At the PW91 level, a (1 1 0)-oriented surface of L10 AuAg (12.3 Å thick film) shows a work function of 4.4 eV.
At the r2SCAN level, a sheet of Cr2AsPS8 shows an ionization energy of 6.2 eV.
At the HSE06 level, a (11-20)-oriented surface of ordered AlP0.75As0.25 (R3m, rhombohedral) (3.9 Å thick film) shows an electron affinity of 3.5 eV.
At the PBEsol level, Bi_Hf (4-fold site) in Hf3N4 (I4_1/amd, tetragonal) (1 in every 12 substituted) (remark: doubtful) shows a net spin moment of the cell of 0.102 μB and a largest spin moment on one atom of 0.011 μB.
According to PBEsol, a (1 0 0)-oriented surface of SmOCl (P4/nmm, tetragonal) (3.9 Å thick film) has a density of states within about 0.2 eV of the Fermi level of 2.035 states/eV per atom and a spin polarisation near the Fermi level of 100 %.
According to PET-MAD-S 1.6 (machine-learned potential), Nb_Ge^{0} in NbGe2 (P3_212, trigonal) (27-atom cell, Ge-rich growth conditions) has a formation energy of 1.9 eV.
At the rVV10 level, Te_i^{0} in Ge8S2Se3Te3 (Pm, monoclinic) (32-site supercell, all Δμ = 0 relative to the elemental phases) shows a formation energy of 2.0 eV.
According to r2SCAN, V_Zn^{0} in ZnO (36-atom cell, Zn-rich growth conditions) has a formation energy of 6.1 eV.